First-principles data

## rhombohedral LaAlO₃, vacancy-assisted diffusion of substitutional chlorine on oxygen sites, path: the lowest for long-range travel, charge +3
DFT (r2SCAN) results
remark: the pair may not be bound; an unconfirmed saddle; not checked against measurements
migration barrier E_m: 1.05 eV

## fluorinated wurtzite ZnO(10-10), with 11.9 F per nm², ligand transfer F* + ZrCl4 → Cl* + ZrFCl3, which hands Cl to a top Zn atom (originally bonded to 4 F and 1 O), 1.34 nm² cell
RPBE//r²SCAN+rVV10 results
remark: not checked against measurements; the surface is metastable, as it has a lower form
ΔE of the deepest bound state found vs. the separated reactants: -0.71 eV
ΔE_rxn from the most strongly bound state found to the separated products: 0.10 eV

## CCHCHCO* dissociation to CCHCHC* + O* at the (100) surface of iridium
rev-vdW-DF2 results
d(C–O) at the transition state for the bond being cleaved: 2.13 Å
imaginary frequency of the transition state (magnitude, rigid slab): 297 cm-1
net adsorbate charge at the transition state from Bader analysis: -1.14 e
zero-point energy contribution to the forward activation barrier: -0.07 eV

## hydroxylated monoclinic HfO2(-111), with 2.3 terminal OH and 2.3 bridging OH per nm², Si atom (in C5H12CuSi; bonded to 4 C) of the adsorbed product of the step O-H* + Cu(hfac)(vtms) → O-Cu(vtms)* + Hhfac (vtms = vinyltrimethylsilane), coverage 0.76 per nm²
HSE06 ΔSCF on r²SCAN+rVV10 geometries results
remark: not checked against measurements; the product may have lower forms
core-level Si 2p3/2 binding-energy shift (relative to Si bonded to 4 C in gaseous Cu(hfac)(vtms)): -0.56 eV

## second transition state in the aqueous oxidation of the Si-H bond of SiH(GeH3)(OH)-H (a cluster model of SiGe) by peracetic acid, 3 further explicit waters, etchant at 1 mol/L, multistep oxidation; at this point: 2 H transfers
ωB97M-V/SMD//B3LYP-D4 results
WBI of the Si–H bond to the leaving group: 0.90
intrinsic atomic orbital partial charge on the central silicon atom: 0.93 e
IAO charge q(H) of the leaving atom: -0.20 e

## ZnO (hexagonal, P63mc) with 2.78% As occupancy on the Zn site (1.2×10²¹ cm⁻³), periodic charge-neutral dopants, lattice of the undoped crystal from r2SCAN, site point group m, no spin-orbit coupling
TASK on r²SCAN geometries results
remark: not checked against measurements; another form is close in energy, and other methods may prefer it; one dopant per cell can't show mixed charge states
no. of mobile electrons per dopant atom: 1

## a shorted capacitor of polar (Pca21) Hf0.5Zr0.5O2 (001) between RuAl(110) electrodes, 8 cation planes thick, ordered alloy, CsCl-type RuAl strained to fit the film, abrupt single-domain model, polarization counted from cubic fluorite, with 1/2 O added for each outermost cation at its top interface, polarized toward the top interface
r²SCAN+rVV10 results
remark: not checked against measurements
change in conduction band offset at the top electrode relative to the stoichiometric interface: -0.04 eV

## amorphous indium-gallium oxide (1:5 In:Ga), In atom (bonded to 6 O at 2.10 to 2.36 Å), sample 5, generated by quenching, no defect introduced
r²SCAN with semicore states results
remark: such values missed their lab check, which had only other elements; a learned potential made the glass
¹¹⁵In NQCC (C_Q): 189 MHz